Computed values

## the gas-phase dissociative electron attachment e⁻ + RuOF4 → RuF4 + O⁻
r2SCAN-D4//ωB97X-D3(BJ) results
remark: not checked against measurements
minimum energy thermochemically required for the reaction at 0 K: 2.30 eV

## (1,5-cyclooctadiene)(ethylcyclopentadienyl)iridium adsorbed on Ir(111), with a quarter layer of O in fcc hollows (2×2), molecularly adsorbed at 0.98 per nm²
vdW-DF2 results
remark: not checked against measurements
E$_{ad}$ (negative values indicate attraction to the surface): -1.00 eV

## amorphous indium-zinc oxide (1:5 In:Zn), Zn atom (bonded to 4 O; 2.87 Å from the defect) at interstitial H (charge +1; as a hydroxyl; nearest metals Zn at 2.3 Å, Zn at 2.4 Å, Zn at 2.4 Å, Zn at 2.5 Å and Zn at 2.9 Å)
LAK on r2SCAN geometries results
remark: such values missed their lab check; a learned potential made the glass; includes a lasting rearrangement of the glass
QCC C_Q for Zn-67: 12.7 MHz

## polar o-phase of ZrO$_{2}$ (Pca2₁), (101) film, ε$_{xx}$ = ε$_{yy}$ = -1%
r2SCAN+rVV10 results
remark: not checked against measurements
one third of the trace of the static dielectric tensor at fixed strain: 24.3
static dielectric constant normal to the film at fixed strain: 24.3
average ion-clamped dielectric constant ε$_{∞}$: 5.07
static relative permittivity ε$_{r}$ along the long axis a at constant strain: 21.1
κ along b (static, fixed strain): 25.4
ε$_{cc}$(0) at fixed strain, c being the polar axis: 26.4

## gaseous AlBrI2⁻, doublet, anion of: bromodiiodoaluminium
ωB97X-D3(BJ) results
zero point energy (ZPE): 0.074 eV

## amorphous In_14W_1O_x
DD-PBE0 results
remark: a learned potential made the glass; not checked against measurements
high-frequency dielectric constant: 4.17

## bare (100) face of TiN vs. amorphous SiO$_{2}$ with 4.1 OH per nm², initial uptake of MoCl5 after the inhibitor benzotriazole (100 Pa; a layer with a one-molecule gap in each cell wherever it stays), precursor gas at 10 Pa
transition-state theory on rev-vdW-DF2//r2SCAN+rVV10 (no better than guessing on published processes) results
remark: this method missed its lab check on sticking probabilities; first steps on ideal surfaces, not a film's selectivity; one patch of a glass that a learned potential made; the slab has a lower form; this approach missed its lab check on selectivity; uptake on SiO2 may be too low; uptake on TiN(100) is rough
log10(rate on TiN(100) / rate on SiO$_{2}$) at 250 °C: -10.0

## CN* on Si-terminated CoSi$_{2}$(111) precovered with 16.1 Si*/nm², lateral cell area: 1.12 nm²
rev-vdW-DF2 results
remark: this method missed its lab check on clean surfaces
formation energy w.r.t. CH$_{4}$(g) + NH$_{3}$(g) + H$_{2}$(g): 2.57 eV
adsorption energy penalty vs. the clean surface (positive = weaker binding): 0.06 eV

## bare ruthenium(0001), (1-ethyl-1,4-cyclohexadiene)(ethylbenzene)ruthenium adsorbed on a full inhibitor layer of (dimethylamino)trimethylsilane (bound by SiMe3(NMe2) → SiC5H14N* + ½ H2; 1.9 per nm²), slab cell with a surface area of 1.57 nm²
r2SCAN+rVV10 results
remark: not checked against measurements
molecular adsorption energy (negative if bound): -0.34 eV

## the reaction Ta((CH3)3CNH)(NH)* → Ta((CH3)3CNH)N* + H* on N-terminated ε-TaN(10-11)
RPBE//rev-vdW-DF2 results
E$_{TS}$ − E$_{IS}$, with the adsorbed reactant as initial state: 0.54 eV

## amorphous-phase AlOF, reaction Al* + 3 F* + 2 HBr(g) → Al vacancy + AlFBr2(g) + 2 HF(g) at a top Al atom (originally bonded to 4 F and 2 O), 1.39 nm² cell of a rebuilt version of the surface
rev-vdW-DF2//r2SCAN+rVV10 results
remark: r2SCAN+rVV10 missed its lab check on which materials etch; one site of one small amorphous model
overall reaction energy per removed atom: 5.16 eV

## reaction [VO$_{2}$(H$_{2}$O)$_{4}$]⁺ + H$_{4}$SiO$_{4}$ ⇌ [VO(H$_{3}$SiO$_{4}$)(OH)(H$_{2}$O)$_{3}$]⁺ + H$_{2}$O in aqueous solution, ligand, in any protonation state: silicate
r2SCAN-D4/SMD//B3LYP-D4 with 12 explicit outer waters results
remark: not checked against measurements, and ωB97M-V/SMD's mean absolute error on binding constants is 1.8 log units
log_10 K (25 °C): -3.5

## Hf3Ge2 [P4/mbm], r2SCAN structure
r2SCAN + spin-orbit coupling + Boltzmann transport with a constant relaxation time results
remark: the same calculation in r2SCAN missed its lab check on Hall coefficients for a constant mean free path; a component's sign depends on the scattering that is assumed
ordinary low-field Hall coefficient R$_{H}$ for B ∥ a at 295 K (negative for electrons): -0.135 ×10⁻¹⁰ m³/C
ordinary part of the weak-field Hall coefficient at 295 K for H//c (R$_{H}$ < 0 if electron-like): 3.48 ×10⁻¹⁰ m³/C
orientation-averaged normal Hall coefficient at 295 K (low field, negative for n-type conduction): 1.07 ×10⁻¹⁰ m³/C

## Al$_{3}$V [I4/mmm], v$_{V}$ defect, D0₂₂ phase
RPBE + defect scattering theory results
remark: not checked against measurements; only the initial slope, as a whole at.% may add far less
isotropic average of the dilute-limit defect resistivity per at.%: 119 μΩ cm per at.%

## the reaction Mo((CH3)3CN)2(N(CH3)2)2* → Mo((CH3)3CN)2(CH3NCH2)(N(CH3)2)* + H* on Mo(110) precovered with 4.6 H per nm², 1.75 nm² cell
rev-vdW-DF2 results
remark: this method missed its lab check on clean surfaces' barriers
E$_{TS}$ − E$_{IS}$, with the adsorbed reactant as initial state: 0.38 eV
E$_{TS}$ − E(gas-phase reactant): -4.23 eV
difference in gas-referenced transition-state energy between the covered and clean surfaces (covered − clean): 0.04 eV

## clean C54-TiSi$_{2}$(001), reaction HfCl4 → HfCl3* + Cl* at a full inhibitor layer of bis(dimethylamino)dimethylsilane (bound by SiMe2(NMe2)2 → SiC4H12N* + C2H6N*; 1.3 per nm²), less one molecule per cell,, in-plane cell area 1.57 nm², pressure of the gas 10 Pa
transition-state theory on rev-vdW-DF2//r2SCAN+rVV10 results
remark: not checked against measurements; its electronic state is in doubt; no saddle was found; the product can fall back, so it assumes a further step that takes 1 s; the products lie above the transition state; the slab has a lower form; with estimated vibrations
base-10 logarithm of the per-site net rate in s⁻¹ at 150 °C, assuming no competing reactions: -2.2
base-10 logarithm of the per-site net rate in s⁻¹ at 250 °C, assuming no competing reactions: -1.7
base-10 logarithm of the per-site net rate in s⁻¹ at 350 °C, assuming no competing reactions: -1.5

## bare TiN(100), reaction [C5H7O2]* + RuCp2 → C5H5* + [C5H7O2]Ru(C5H5)* (RuCp2 = bis(cyclopentadienyl)ruthenium) at a full inhibitor layer of acetylacetone (enol) (bound by Hacac → C5H7O2* + ½ H2; 3.4 per nm²), 1.78 nm² cell
r2SCAN+rVV10 results
remark: not checked against measurements; from a constrained structure, not a true saddle
ΔE‡ relative to the separated reactants: 5.47 eV
reaction barrier from the adsorbed state: 6.06 eV

## gas-phase reaction Si(NMe2)3(acac) → Si(NMe2)2(acac) + NMe2, acac: acetylacetonato
r2SCAN-D4//PBE0-D3(BJ) results
remark: not checked against measurements
bond-breaking enthalpy at 298 K: 168.5 kJ/mol

## H$_{2}$O$_{2}$-mediated cleavage of the Zr–N bond in aqueous solution (O–O bond preserved, oxidised zirconium nitride surface modelled as a ZrF$_{3}$-NHZr(OH)$_{3}$ cluster), 3 extra explicit H2O, [etchant] = 1 M, incoming ligand coordinates to the metal first
LC-ωPBE-D3(BJ)/SMD//B3LYP-D4 results
remark: this method missed its lab check; in ωB97M-V/SMD it lies below a neighboring minimum, so is no barrier from that side; includes the metal's uptake of water; the metal may hold too few waters; forms with a further bridge, which can be much lower, were left out
free energy of the hydrogen-transfer transition state TS2 with respect to the isolated reactants at 25 °C: -160.5 kJ/mol

## a-InGaZnO (In:Ga:Zn = 1:3:6), O atom (neighbours Ga at 1.89 Å (which has 3 O), Zn at 1.95 Å (4 O), Zn at 1.98 Å (3 O), Zn at 2.24 Å (5 O); 2.9 Å from the defect) at an O vacancy (charge +1; the missing O was bonded to 2 Ga and 2 Zn; nearest metals Ga at 1.8 Å, Zn at 2.2 Å, Zn at 2.4 Å, Ga at 3.0 Å and Zn at 3.1 Å)
LAK on r2SCAN geometries results
remark: a learned potential made the glass; it may ionize in a larger cell; this form is never the stable one in HSE06
atomic s spin population ρ$_{s}$ in the PAW sphere: 0.009 electrons
p component of the local spin magnetization in the PAW sphere: 0.067 electrons

## Si-Ge bond breaking by HF$_{2}$⁻(aq) in SiGe modeled as a Si(GeH$_{3}$)$_{3}$-GeH$_{3}$ cluster, 3 additional explicit water molecules, 1 M etchant, associative mechanism
r2SCAN-D4/SMD//B3LYP-D4 results
remark: this method missed its lab check; in ωB97M-V/SMD it lies below a neighboring minimum, so is no barrier from that side
G(TS3, H transfer) − G(isolated reactants) at 25 °C: 92.6 kJ/mol

## amorphous gallium-zinc oxide (1:2 Ga:Zn), Zn atom (neighbours O at 1.89, 1.94, 1.95 and 1.96 Å; nearest metal Ga at 3.06 Å; 3.94 Å from the defect) at an O vacancy holding one H (charge 0; as H on metal; the missing O was bonded to 3 Ga; nearest metals Ga at 1.7 Å, Ga at 1.9 Å, Ga at 2.1 Å, Zn at 2.6 Å and Zn at 3.4 Å)
r2SCAN results
remark: a learned potential made the glass; it may ionize in a larger cell; this form is never the stable one in HSE06
atomic s spin population ρ$_{s}$ in the PAW sphere: 0.003 electrons
p component of the local spin magnetization in the PAW sphere: 0.002 electrons
n$_{d}$↑ − n$_{d}$↓ in the atom's PAW sphere: 0.003 electrons

## gaseous Ge(SH)⁻, triplet, anion of: (sulfanyl)germanium
ωB97X-D3(BJ) results
r(Ge-S): 2.367 angstrom

## amorphous InGaZnO4, O atom (of a hydroxyl; neighbours Zn at 1.99 Å (which has 4 O), In at 2.18 Å (6 O), Zn at 2.31 Å (5 O); H at 0.978 Å; 0.98 Å from the defect) at interstitial H (charge +1; as a hydroxyl; nearest metals Zn at 2.3 Å, In at 2.5 Å, Zn at 2.6 Å, Ga at 2.6 Å and Zn at 2.8 Å), 1 eV broadening, energy scale calibrated to ZnO's measured peak
LAK with a full core hole on r2SCAN geometries results
remark: not checked against measurements; a learned potential made the glass
O K-edge absorption cross section at the 1st of 3 peaks: 1.19 Mb
σ$_{peak}$ (O K-edge, 2nd of 3 peaks): 0.97 Mb
absolute height of the 3rd of 3 oxygen K-edge absorption peaks: 0.46 Mb